Calculated properties

- aqueous cleavage of the Si-H bond of SiH(NH2)2-H (a cluster model of hydrogen-rich nitride or polysilazane) by HF, associative pathway, 3 additional explicit waters, etchant concentration 1 mol/L: LC-ωPBE-D3(BJ)/SMD//B3LYP-D4 (remark: this method missed its lab check) Gibbs free energy of the product complex relative to the separated reactants at 25 °C -156.7 kJ/mol
- aqueous-phase reaction of H2O with GeF3-GeH3 (Ge cluster model) that breaks the Ge-Ge bond, associative reaction in pure water with 3 more waters included explicitly: ωB97M-V/SMD//B3LYP-D4 (remark: this method missed its lab check) Gibbs free energy of the product complex relative to the separated reactants at 25 °C 20.3 kJ/mol
- water attack on the Si-P bond of the SiF3-PH2 cluster (a model of phosphorus-doped silicon) in aqueous media, with cleavage of that bond, associative reaction in pure water with 3 more waters included explicitly: LC-ωPBE-D3(BJ)/SMD//B3LYP-D4 (remark: this method missed its lab check) Gibbs free energy of the product complex relative to the separated reactants at 25 °C -56.7 kJ/mol
- wet-etch step in which aqueous OH⁻ breaks the Ge-Si bond of the SiGe cluster model Ge(SiH3)(OH)2-SiH3, associative pathway, 2 additional explicit waters, etchant concentration 1 mol/L: ωB97M-V/C-PCM//B3LYP-D4 (remark: this method missed its lab check) Gibbs free energy of the product complex relative to the separated reactants at 25 °C -32.2 kJ/mol
- reaction of HF with In(OH)2(H2O)–AsH2 (model compound for InAs) that cleaves the In–As linkage in aqueous solution, 2 extra explicit H2O, [etchant] = 1 M, incoming ligand coordinates to the metal first: PBE0-D3(BJ)/SMD//B3LYP-D4 (remark: this method missed its lab check; includes the metal's uptake of water; the metal may hold too few waters) Gibbs free energy of the product complex relative to the separated reactants at 25 °C 38.7 kJ/mol
- silicon nitride wet-etch step in which H2O cleaves the Si-N bond of the model cluster Si(NH2)2(OH)-NHSiH3 in aqueous solution, 1 extra explicit H2O, pure water, associative mechanism: LC-ωPBE-D3(BJ)/SMD//B3LYP-D4 (remark: this method missed its lab check) Gibbs free energy of the product complex relative to the separated reactants at 25 °C -30.5 kJ/mol
- aqueous oxalic acid attack on the Zn-O bond joining Zn(OH)(H2O)2 and OSn(OH)3 in a cluster model of an In/Ga/Zn/Sn oxide like IGZO or ITO, 3 extra explicit H2O, [etchant] = 1 M, incoming ligand coordinates to the metal first: ωB97M-V/SMD//B3LYP-D4 (remark: this method missed its lab check; includes the metal's uptake of water; the metal may hold too few waters; forms with a further bridge, which can be much lower, were left out) Gibbs free energy of the product complex relative to the separated reactants at 25 °C -155.3 kJ/mol
- the aqueous cleavage of the Si-C bond of SiF3-CH2NH2 (a cluster model of a low-k film, as made or after a plasma) by HF, 3 further explicit waters, etchant at 1 mol/L, associative path: DLPNO-CCSD(T)/CBS//B3LYP-D4 plus ωB97M-V/SMD solvation (remark: this method missed its lab check) Gibbs free energy of the product complex relative to the separated reactants at 25 °C -177.8 kJ/mol
- aqueous cleavage of the Sn-O bond of Sn(OH)3-OZn(OH)(H2O)2 (a cluster model of an oxide of In, Ga, Zn or Sn, such as IGZO or ITO) by water, extra explicit H2O: 3, medium: pure water, reaction: hydrolysis: LC-ωPBE-D3(BJ)/SMD//B3LYP-D4 (remark: this method missed its lab check; includes the metal's uptake of water; the metal may hold too few waters; forms with a further bridge, which can be much lower, were left out) Gibbs free energy of the product complex relative to the separated reactants at 25 °C -74.6 kJ/mol
- F⁻-induced rupture of the Si–Si bond in the model silicon cluster SiH(SiH3)(OH)-SiH3 in water with NH4⁺ present, 3 additional explicit water molecules, 1 M preassociated etchant, associative pathway: r2SCAN-D4/SMD//B3LYP-D4 (remark: this method missed its lab check) Gibbs free energy of the product complex relative to the separated reactants at 25 °C -69.1 kJ/mol
- the aqueous cleavage of the Si-O bond of Si(CH3)(OH)2-OH (a cluster model of a low-k organosilicate) by HF with H3O⁺, 3 further explicit waters, etchant at 1 mol/L, its parts already together, associative path: r2SCAN-D4/SMD//B3LYP-D4 (remark: this method missed its lab check) Gibbs free energy of the product complex relative to the separated reactants at 25 °C -11.2 kJ/mol
- aqueous cleavage of the Si-N bond of SiCl(OH)2-NHSiH3 (a cluster model of nitride with leftover Cl) by H2F3⁻, associative pathway, 3 additional explicit waters, etchant concentration 1 mol/L: LC-ωPBE-D3(BJ)/SMD//B3LYP-D4 (remark: this method missed its lab check) Gibbs free energy of the product complex relative to the separated reactants at 25 °C -30.9 kJ/mol
- splitting of YF2(H2O)-OY(OH)2(H2O) (Y2O3 model cluster) at the Y–O bond by H2O2 (its O–O bond remaining unbroken) under aqueous conditions, 3 extra explicit H2O, [etchant] = 1 M, incoming ligand coordinates to the metal first: ωB97M-V/C-PCM//B3LYP-D4 (remark: this method missed its lab check; includes the metal's uptake of water; the metal may hold too few waters; forms with a further bridge, which can be much lower, were left out) Gibbs free energy of the product complex relative to the separated reactants at 25 °C -125.0 kJ/mol
- the aqueous cleavage of the Si-Si bond of SiH(OSiH3)(SiH3)-SiH3 (a cluster model of silicon's native oxide) by water (helped by NH3), 3 further explicit waters, etchant at 1 mol/L, associative path: ωB97M-V/SMD//B3LYP-D4 (remark: this method missed its lab check) Gibbs free energy of the product complex relative to the separated reactants at 25 °C -77.7 kJ/mol
- wet-etch step in which aqueous OH⁻ breaks the Si-Ge bond of the SiGe cluster model SiF3-Ge(SiH3)3, associative pathway, 3 additional explicit waters, etchant concentration 1 mol/L: ωB97M-V/SMD//B3LYP-D4 (remark: this method missed its lab check) Gibbs free energy of the product complex relative to the separated reactants at 25 °C -155.7 kJ/mol
- HF/HCl-mediated aqueous cleavage of the Si-O bond, borosilicate glass cluster model Si(OH)3-OB(OH)2, 3 additional explicit water molecules, 1 M preassociated etchant, associative pathway: PBE0-D3(BJ)/SMD//B3LYP-D4 (remark: this method missed its lab check) Gibbs free energy of the product complex relative to the separated reactants at 25 °C -3.5 kJ/mol
- the aqueous cleavage of the Si-N bond of Si(CH3)(NH2)2-NHSiH3 (a cluster model of SiCN) by HF2⁻ with NH4⁺, 3 further explicit waters, etchant at 1 mol/L, its parts already together, associative path: r2SCAN-D4/SMD//B3LYP-D4 (remark: this method missed its lab check) Gibbs free energy of the product complex relative to the separated reactants at 25 °C -50.5 kJ/mol
- the aqueous cleavage of the Si-N bond of Si(NH2)(OH)2-NH2 (a cluster model of silicon nitride) by HO2⁻ (keeping its O-O bond), 3 further explicit waters, etchant at 1 mol/L, associative path: PBE0-D3(BJ)/SMD//B3LYP-D4 (remark: this method missed its lab check) Gibbs free energy of the product complex relative to the separated reactants at 25 °C -34.7 kJ/mol
- wet-etch step in which aqueous OH⁻ breaks the Si-Ge bond of the SiGe cluster model SiH2(GeH3)-GeH3, associative pathway, 2 additional explicit waters, etchant concentration 1 mol/L: PBE0-D3(BJ)/SMD//B3LYP-D4 (remark: this method missed its lab check) Gibbs free energy of the product complex relative to the separated reactants at 25 °C -47.5 kJ/mol
- wet-etch step in which aqueous OH⁻ breaks the Ge-O bond of the GeO cluster model Ge(OH)-OGeOH, associative pathway, 3 additional explicit waters, etchant concentration 1 mol/L: PBE0-D3(BJ)/SMD//B3LYP-D4 (remark: this method missed its lab check) Gibbs free energy of the product complex relative to the separated reactants at 25 °C -47.2 kJ/mol
- wet-etch step in which aqueous HF2⁻ breaks the Sn-O bond of the SnO2 cluster model Sn(OH)3-OSn(OH)3, 2 extra explicit H2O, [etchant] = 1 M, incoming ligand coordinates to the metal first: ωB97M-V/SMD//B3LYP-D4 (remark: this method missed its lab check; includes the metal's uptake of water; the metal may hold too few waters; forms with a further bridge, which can be much lower, were left out) Gibbs free energy of the product complex relative to the separated reactants at 25 °C -105.8 kJ/mol
- Si–O bond cleavage in Si(OH)3-OAl(OH)2(H2O) (aluminum silicate cluster model) by HF with H3O⁺ in aqueous solution, 3 additional explicit water molecules, 1 M preassociated etchant, associative pathway: LC-ωPBE-D3(BJ)/SMD//B3LYP-D4 (remark: this method missed its lab check; includes the metal's uptake of water; the metal may hold too few waters; forms with a further bridge, which can be much lower, were left out) Gibbs free energy of the product complex relative to the separated reactants at 25 °C -42.7 kJ/mol
- the aqueous cleavage of the Si-Ge bond of Si(OH)F2-GeH3 (a cluster model of SiGe) by OH⁻, 3 further explicit waters, etchant at 1 mol/L, associative path: ωB97M-V/SMD//B3LYP-D4 (remark: this method missed its lab check) Gibbs free energy of the product complex relative to the separated reactants at 25 °C -149.4 kJ/mol
- Si–Si bond cleavage in the SiGe cluster model Si(OH)3-Si(GeH3)3 by F⁻ in aqueous solution, associative pathway, 3 additional explicit waters, etchant concentration 1 mol/L: ωB97M-V/SMD//B3LYP-D4 (remark: this method missed its lab check) Gibbs free energy of the product complex relative to the separated reactants at 25 °C -72.9 kJ/mol
- wet-etch step in which aqueous HF2⁻ breaks the Si-Ge bond of the SiGe cluster model SiF3-Ge(SiH3)3, associative pathway, 3 additional explicit waters, etchant concentration 1 mol/L: PBE0-D3(BJ)/SMD//B3LYP-D4 (remark: this method missed its lab check) Gibbs free energy of the product complex relative to the separated reactants at 25 °C -101.5 kJ/mol
- aqueous cleavage of the Si-O bond of Si-OH at a corner of the cage Si4O6, whose other corners bear H (a cluster model of SiO2) by HF, associative pathway, 3 additional explicit waters, etchant concentration 1 mol/L: LC-ωPBE-D3(BJ)/SMD//B3LYP-D4 (remark: this method missed its lab check) Gibbs free energy of the product complex relative to the separated reactants at 25 °C 33.9 kJ/mol
- reaction of HF with Ti(OH)3–OTi(OH)3 (model compound for TiO2) that cleaves the Ti–O linkage in aqueous solution, no additional explicit waters, 1 M etchant, path with the incoming group binding the metal first: ωB97M-V/SMD//B3LYP-D4 (remark: this method missed its lab check; includes the metal's uptake of water; the metal may hold too few waters; forms with a further bridge, which can be much lower, were left out) Gibbs free energy of the product complex relative to the separated reactants at 25 °C -13.2 kJ/mol
- Ge-Ge bond-breaking step in germanium etching by aqueous F⁻ (cluster model Ge(OH)F2-GeH3), associative pathway, 3 additional explicit waters, etchant concentration 1 mol/L: LC-ωPBE-D3(BJ)/SMD//B3LYP-D4 (remark: this method missed its lab check) Gibbs free energy of the product complex relative to the separated reactants at 25 °C -3.0 kJ/mol
- acid-hydrolytic rupture of the Si–N linkage of Si(OH)3-NHSi(NH2)3 (a molecular model of silicon nitride) by H3O⁺ in aqueous media, associative pathway, 3 additional explicit waters, etchant concentration 1 mol/L: ωB97M-V/SMD//B3LYP-D4 (remark: this method missed its lab check) Gibbs free energy of the product complex relative to the separated reactants at 25 °C -53.6 kJ/mol
- the aqueous cleavage of the Sn-O bond of SnF3-OSi(OH)3 (a cluster model of a silicate of Sn) by HCl, 3 further explicit waters, etchant at 1 mol/L, its parts already together, a path on which the metal first binds the new group: ωB97M-V/SMD//B3LYP-D4 (remark: this method missed its lab check; includes the metal's uptake of water; the metal may hold too few waters; forms with a further bridge, which can be much lower, were left out) Gibbs free energy of the product complex relative to the separated reactants at 25 °C -138.8 kJ/mol
- Si-N bond cleavage in SiH(OH)2-NHSiH3 (silicon nitride cluster model) by HO2⁻ in water, O-O bond of HO2⁻ retained, associative pathway, 3 additional explicit waters, etchant concentration 1 mol/L: ωB97M-V/SMD//B3LYP-D4 (remark: this method missed its lab check) Gibbs free energy of the product complex relative to the separated reactants at 25 °C -26.7 kJ/mol
- Si-Si bond cleavage in Si(OH)3-Si(SiH3)3 (a cluster model of silicon) by HF2⁻ in aqueous solution, associative pathway, 3 additional explicit waters, etchant concentration 1 mol/L: LC-ωPBE-D3(BJ)/SMD//B3LYP-D4 (remark: this method missed its lab check) Gibbs free energy of the product complex relative to the separated reactants at 25 °C -77.7 kJ/mol